{"formula": "charge-compensated Al-doped tetragonal Hf0.5Zr0.5O2 (P42/nmc) with Al on 6.25% of cation sites and vacancies on 1.56% of O sites", "case": "clamped to the polar phase's (001) plane at -2% biaxial strain, in its own lowest orientation, one quasi-random Hf15Zr15Al2O63 cell", "xc": "GGA-PBEsol", "remark": "not checked against measurements", "pseudocubic short-axis length [Å]": 4.914, "intermediate pseudocubic lattice constant [Å]": 5.088, "longest edge of the pseudocubic cell [Å]": 5.126}
{"formula": "additional molybdenum atom in the amorphous TiO2 matrix", "case": "Fermi level at mid-gap", "xc": "r2SCAN+rVV10 on r2SCAN geometries", "remark": "not checked against measurements; a learned potential made the glass", "preferred charge state [e]": 6}
{"formula": "β-ZrF4(-111) surface", "case": "reaction Zr(CO)* + CO(g) → Zr(CO)2* at a top Zr atom (originally bonded to 6 F), 1.80 nm² cell", "xc": "rev-vdW-DF2//r2SCAN+rVV10", "remark": "not checked against measurements; a state may be metastable", "reaction energy of ligand uptake [eV]": -0.01}
{"formula": "gaseous PH(CF3)", "case": "name: hydrido(trifluoromethyl)phosphorus", "xc": "ωB97X-D3(BJ)", "stockholder (Hirshfeld) charge on P [e]": 0.11, "stockholder (Hirshfeld) charge on H [e]": 0.01, "net Hirshfeld charge on the CF3 ligand [e]": -0.12, "P Hirshfeld spin population": 0.89, "H Hirshfeld spin population": 0.03, "Hirshfeld ρ_spin(CF3)": 0.08}
{"formula": "OH-terminated amorphous SiO2 (4.1 OH nm⁻²)", "case": "band of the skeletal bend at N bonded to two C and Hf (mixed with the skeletal bend at Hf bonded to two N and two O; 2 modes per cell) at the reacting site after the step O-H* + O-Hf(NEtMe)3* → (O)2Hf(NEtMe)2* + HNEtMe (earlier: Hf(NEtMe)4 binds at O-H and loses NEtMe as HNEtMe), 1.5 nm² cell", "xc": "r2SCAN+rVV10", "remark": "such values missed their lab check in r2SCAN+rVV10; one small patch, and a learned potential made the glass; the product may have lower forms", "harmonic frequency ω of the band's lowest-frequency mode [cm^-1]": 428, "harmonic vibrational frequency of the band's highest mode [cm^-1]": 435, "band position in the harmonic approximation with the electric vector perpendicular to the surface [cm^-1]": 435, "harmonic frequency ω as probed by a surface-parallel IR field [cm^-1]": 430}
{"formula": "bare cubic TaN(100), distorted", "case": "Si atom (in H2ISi; bonded to 2 H and I, and to Ta of the surface) of reacted SiH2I2 (split into H2ISi (on Ta) and I (on Ta)), coverage 0.65 per nm²", "xc": "r2SCAN+rVV10", "remark": "the thin slab distorts; the surface is metastable, as it has a lower form; other products may be lower", "bond distance R(Si–H) [Å]": 1.49, "bond distance R(Si–I) [Å]": 2.69, "distance from adsorbate Si to the bonded surface Ta atom [Å]": 2.64, "perpendicular height above the outermost heavy atom of the adsorbate-free substrate [Å]": 2.0}
{"formula": "krypton–rhodium neutral-atom pair in isolation", "case": "lowest electronic state found, spin-unrestricted", "xc": "scalar-relativistic r2SCAN", "expectation value of the total spin-squared operator S² at r = 0.3 Å": 0.75, "expectation value of the total spin-squared operator S² at r = 0.35 Å": 1.75, "expectation value of the total spin-squared operator S² at r = 0.4 Å": 0.75, "expectation value of the total spin-squared operator S² at r = 0.45 Å": 0.75, "expectation value of the total spin-squared operator S² at r = 0.5 Å": 0.75, "expectation value of the total spin-squared operator S² at r = 0.6 Å": 0.75}
{"formula": "Si-I", "case": "(H_{i}–Ge_{Si}) defect complex, charge 0, spin 1/2, about C3v symmetry, nucleus: Si with 4 Si at 2.36 Å, 4.46 Å from the atom with the most spin, mean of 3 alike", "xc": "r2SCAN on HSE06 geometries", "remark": "this charge is never the stable one; probably depends on the cell's size; the isotropic part lacks core polarization", "isotropic ²⁹Si hyperfine parameter A_iso [MHz]": -9.02, "²⁹Si anisotropic HFCC A_aniso (A∥ = A_iso + 2A_aniso) [MHz]": -0.34}
{"formula": "reaction Rh(CO)2* → Rh(CO)* + CO* on Si-terminated MnP-type RhSi(011) (axes b < a < c)", "xc": "rev-vdW-DF2", "remark": "this method missed its lab check", "ETS − EIS, with the adsorbed reactant as initial state [eV]": 0.96}
{"formula": "TiN", "sg": "Fm-3m", "case": "randomly placed C atoms on N sites, 2.9 per 100 lattice sites, or 6% of the N sites, atoms at rest, averaged over directions", "xc": "PBEsol + Kubo-Greenwood", "remark": "not checked against measurements; the extrapolation to zero broadening is over 20% unsure", "ρ_res [μΩ·cm]": 2.4, "concentration-normalised residual resistivity of the defects [μΩ cm per % of sites]": 0.83}
{"formula": "dissociative electron attachment to gas-phase SnF2Br2 yielding Br⁻ and SnF2Br", "xc": "B2GP-PLYP-D3(BJ)//ωB97X-D3(BJ)", "remark": "not checked against measurements", "thermodynamic threshold energy at 0 K [eV]": -0.24}
{"formula": "dissociative electron attachment to gas-phase GeFI2 yielding F⁻ and GeI2", "xc": "ωB97M-V//ωB97X-D3(BJ)", "remark": "not checked against measurements", "thermodynamic threshold energy at 0 K [eV]": 0.09}
{"formula": "homogeneous gas reaction in which Co(CO)3 oxidatively adds Si2H6 to afford Co(SiH3)2(CO)3", "xc": "ωB97X-D3(BJ)", "remark": "the bond is only partly broken in the product", "r(Si···Si) in the product, broken bond [Å]": 2.80, "Mayer bond order of the broken Si–Si bond in the product": 0.32, "Co-Si distance (shorter new bond in the product) [Å]": 2.31, "Co-Si Mayer bond order (shorter new bond in the product)": 0.72, "Co-Si distance (longer new bond in the product) [Å]": 2.32, "Co-Si Mayer bond order (longer new bond in the product)": 0.70}
{"formula": "clean α-Al2O3(0001) slab", "case": "C atom (in CH3; bonded to 3 H, and to Al of the surface) of reacted SiMe3(OH) (split into C2H7OSi (on Al and O) and CH3 (on Al)), coverage 0.73 per nm²", "xc": "HSE06 ΔSCF on r2SCAN+rVV10 geometries", "remark": "not checked against measurements; other products may be lower", "core-level C 1s binding-energy shift (relative to C bonded to 3 H and Si in gaseous SiMe3(OH)) [eV]": -1.75}
{"formula": "tBuNH2 adsorbed on bare C54-TiSi2(001)", "case": "coverage 0.64 per nm², intact", "xc": "r2SCAN+rVV10", "remark": "the thin slab distorts; the surface is metastable, as it has a lower form", "net QTAIM charge of the adsorbate [e]": -0.01, "adsorbate-induced work function change [eV]": -0.61}
{"formula": "reaction Ru(C2H5)Cp(CO)2* → Ru(C2H4)Cp(CO)2* + H* on Ru(0001) precovered with 7.5 H per nm²", "case": "1.59 nm² cell", "xc": "r2SCAN+rVV10//rev-vdW-DF2", "remark": "the same calculation in rev-vdW-DF2 missed its lab check on clean surfaces' barriers", "ETS − EIS, with the adsorbed reactant as initial state [eV]": 0.69, "ETS − E(gas-phase reactant) [eV]": -2.38, "change in transition-state energy from the clean surface, with both energies relative to the gas [eV]": 0.21}
{"formula": "anatase-phase TiO2 in which hafnium replaces 1 of the titanium atoms in 8 formula units", "case": "(101) film at 0% biaxial strain, space group P-42m, the ideal anatase cell's axes", "xc": "PBEsol on r2SCAN+rVV10 geometries", "remark": "not checked against measurements", "average Born effective charge of Ti along the a axis [e]": 6.47, "mean Born effective charge Z*bb of Ti [e]": 6.47, "mean Born effective charge Z*cc of Ti [e]": 5.55, "average Born effective charge of Hf along the a axis [e]": 5.80, "mean Born effective charge Z*bb of Hf [e]": 5.80, "mean Born effective charge Z*cc of Hf [e]": 5.75}
{"formula": "polar orthorhombic (Pca21) HfO2 with Co on 9.38% of the cation sites and compensating vacancies on 4.69% of the O sites", "case": "stress-free, one quasi-random Hf29Co3O61 cell", "xc": "r2SCAN+rVV10", "average transverse effective charge Z*T of Co [e]": 2.31, "average transverse effective charge Z*T of Hf [e]": 5.15, "average transverse effective charge Z*T of O [e]": -2.56}
{"formula": "CW", "sg": "P-6m2", "case": "self-supporting film (orientation (10-10), thickness 1.77 nm), 14 atomic layers, unlike faces with the top one C-terminated, 300 K, current along [1-210]", "xc": "RPBE on rescaled r2SCAN geometries", "remark": "not checked against measurements; functionals differ widely on its moments", "width-normalised Sharvin conductance GSh/W [G₀/nm]": 13.1, "conductance per unit cross-section in the ballistic limit [×10¹⁵ S/m²]": 0.571, "ballistic conductance per area normalized to the bulk value": 2.08, "conductivity ratio σ/σ_bulk assuming equal, constant relaxation times": 2.16, "proportion of the ballistic conductance G_bal in the spin channel with the higher transmission [%]": 51}
{"formula": "unimolecular gas-phase decomposition of C4H2 to CHCC + CH", "case": "parent molecule: butadiyne", "xc": "ωB97M-V//ωB97X-D3(BJ)", "remark": "not checked against measurements", "dissociation energy at 0 K [eV]": 8.68}
{"formula": "polar orthorhombic (Pca21) ZrO2 with Ba on 6.25% of the cation sites and compensating vacancies on 3.12% of the O sites", "case": "stress-free, one quasi-random Zr30Ba2O62 cell, single domain, axis 1 the long one and 3 along the polarization as counted from fluorite", "xc": "HSE", "remark": "not checked against measurements", "piezoelectric coefficient e33 [C/m2]": -1.60, "piezoelectric coefficient e31 [C/m2]": -2.02, "piezoelectric coefficient e32 [C/m2]": -2.52, "piezoelectric coefficient e15 [C/m2]": -0.62, "piezoelectric coefficient e24 [C/m2]": 0.37}
{"formula": "gaseous AlMe2(NEtMe)", "case": "name: (ethylmethylamido)dimethylaluminium", "xc": "r2SCAN-D4//ωB97X-D3(BJ)", "remark": "this method's mean absolute error is over its lab check's limit", "vertical ionisation energy (VIE) [eV]": 7.85}
{"formula": "a-In–Ga–Zn–O with cation ratio In:Ga:Zn = 3:1:2", "case": "O atom (bonded to 1 Ga and 3 Zn; 3.00 Å from the defect) at an O vacancy (charge +2; the missing O was bonded to 1 In, 1 Ga and 2 Zn; nearest metals Ga at 1.9 Å, In at 2.4 Å, Zn at 2.4 Å, Zn at 2.9 Å and Zn at 3.0 Å)", "xc": "HSE06 on r2SCAN geometries", "remark": "such values missed their lab check; a learned potential made the glass; includes a lasting rearrangement of the glass", "¹⁷O quadrupole coupling constant (C_Q) [MHz]": 3.69}
{"formula": "gas-phase ion-pair formation e⁻ + SiCl3(OSiMe3) → SiCl3⁻ + OSiMe3⁺ (rearranged) + e⁻", "xc": "r2SCAN-D4//ωB97X-D3(BJ)", "remark": "not checked against measurements", "thermodynamic threshold energy at 0 K [eV]": 8.99}
{"formula": "porous organosilicate glass (SiCOH) with two methyl groups to three Si (modelled as Si27C18O45H54)", "case": "one CH4 molecule, at one cell's bottleneck, centred 2.71 Å from the nearest atom of the undisturbed glass, closest contact H to H 2.41 Å", "xc": "r2SCAN+rVV10", "remark": "the glass is a bond-switching model; the gas only turns or shifts at the saddle; one of the path's saddles is unconfirmed, so the barrier may be too low; a lower path may be missing", "jump length across the barrier [Å]": 0.3, "net displacement of the most displaced host atom in the barrier-crossing event [Å]": 0.2, "hopping barrier for that one jump from its shallower minimum, using coarser settings [eV]": 0.01, "single-hop migration barrier from the deeper site (coarser settings) [eV]": 0.01}
{"formula": "first transition state in the aqueous cleavage of the In-O bond of In(OH)2(H2O)-OGa(OH)2(H2O) (a cluster model of an oxide of In, Ga, Zn or Sn, such as IGZO or ITO) by HF2⁻", "case": "3 further explicit waters, etchant at 1 mol/L, a path on which the metal first binds the new group; at this point: In-F forms and In-O breaks", "xc": "B3LYP-D4/C-PCM", "length of the In–O bond to the leaving group [Å]": 2.233, "magnitude of the imaginary frequency ν‡ [cm^-1]": 112, "bond-forming In–F distance [Å]": 2.578, "entering group–reaction centre–leaving group angle [°]": 64}
{"formula": "bare W(110)", "case": "MoCl5 adsorbed on a full inhibitor layer of CF3COOH (bound by CF3COOH → C2OF3* + O* + ½ H2; 3.4 per nm²), less one molecule per cell,, 1.48 nm² cell", "xc": "r2SCAN+rVV10", "remark": "not checked against measurements", "energy of molecular adsorption, with negative values meaning bound [eV]": -2.65}
{"formula": "amorphous TiO2 with 4.1 OH per nm²", "case": "reaction O-H* + Ru(tmm)(CO)3 → O-Ru(CO)3(tmm·H)* (Ru(tmm)(CO)3 = tricarbonyl(trimethylenemethane)ruthenium) at a full inhibitor layer of acetylacetone (enol) (bound by Hacac + OH* → C5H7O2* + H2O; 2.0 per nm²), 1.46 nm² cell, gas at 10 Pa", "xc": "transition-state theory on optB88-vdW//r2SCAN+rVV10", "remark": "not checked against measurements; from a constrained structure, not a true saddle; one patch of a glass that a learned potential made; the product can fall back, so it assumes a further step that takes 1 s; with estimated vibrations", "log10 of the net turnover frequency in s⁻¹ at 150 °C, neglecting competing reactions": -8.9, "log10 of the net turnover frequency in s⁻¹ at 250 °C, neglecting competing reactions": -9.9, "log10 of the net turnover frequency in s⁻¹ at 350 °C, neglecting competing reactions": -10.5}
{"formula": "non-polar orthorhombic (Pbcn) ZrO2 with In on 6.25% of the cation sites and Ta on 6.25% of the cation sites", "case": "stress-free, one quasi-random Zr28In2Ta2O64 cell", "xc": "r2SCAN+rVV10", "remark": "not checked against measurements", "total energy relative to the ferroelectric orthorhombic phase (Pca21) [meV per formula unit]": 83.9}
{"formula": "splitting of a free MoCl2I molecule into neutral MoCl2 and I fragments", "xc": "PBE0-D3(BJ)//ωB97X-D3(BJ)", "remark": "not checked against measurements", "dissociation energy at 0 K [eV]": 2.67}
{"formula": "the aqueous oxidation of the Si-Si bond of SiH2(OH)-Si(SiH3)(GeH3)2 (a cluster model of SiGe) by H2O2", "case": "3 further explicit waters, etchant at 1 mol/L, an alternative to the lowest path found, multistep oxidation", "xc": "ωB97M-V/C-PCM//B3LYP-D4", "remark": "this method missed its lab check", "activation free energy at 25 °C (largest rise from the reactants or any earlier minimum) [kJ mol⁻¹]": 90.6}
{"formula": "amorphous In-Ga oxide (In:Ga = 2:1)", "case": "Ga atom (bonded to 4 O; 2.37 Å from the defect) at interstitial H (charge -1; as a hydroxyl; nearest metals Ga at 2.4 Å, In at 2.4 Å, Ga at 2.4 Å, In at 2.7 Å and Ga at 2.7 Å)", "xc": "r²SCAN", "remark": "not checked against measurements; a learned potential made the glass; the structure isn't a minimum in HSE06; metals trap two of the electrons, and in HSE06 such forms are almost never as stable as charge +1; without the cell's charged background, about 0.2 eV higher per unit of positive charge; with the core hole its sign may differ", "initial-state Ga 1s binding energy relative to the average for gallium in the defect-free film [eV]": 0.57, "defect-induced initial-state shift in the Ga 1s binding energy of the same atom [eV]": 0.26}